According to PBE, a two-dimensional structure of ordered Hf0.5Ti0.5SeTe has a work function of 4.9 eV.
According to WC, a two-dimensional structure of NbSe2 (+1% uniaxial strain along a shortest lattice vector) has a work function of 5.6 eV.
According to PW91, a two-dimensional structure of ordered MnPS1.5Te1.5 (+4% biaxial strain in its plane) (remark: doubtful) has a work function of 4.9 eV.
According to PW91, a two-dimensional structure of NbTe2 has a work function of 4.7 eV.
At the r2SCAN level, a two-dimensional structure of S2Ta shows a work function of 6.1 eV.
At the PBEsol level, a two-dimensional structure of MoS4Sn (+2% biaxial strain in its plane) shows a work function of 6.0 eV.
At the PBE level, a two-dimensional structure of HfS2Se2Ta shows a work function of 5.0 eV.
At the AM05 level, a sheet of NbSSe (-3% biaxial strain in its plane) (remark: doubtful) shows a work function of 5.5 eV.
At the r2SCAN level, a two-dimensional structure of CNb2S2 (+3% uniaxial strain along a shortest lattice vector) shows a work function of 5.8 eV.
According to PBEsol, a two-dimensional structure of CdS3Sn (remark: doubtful) has a work function of 6.6 eV.
At the LDA level, a two-dimensional structure of MoS2Se2Sn (remark: doubtful) shows a work function of 5.7 eV.
According to LDA, a two-dimensional structure of PtS2Te2Zr (remark: doubtful) has a work function of 4.8 eV.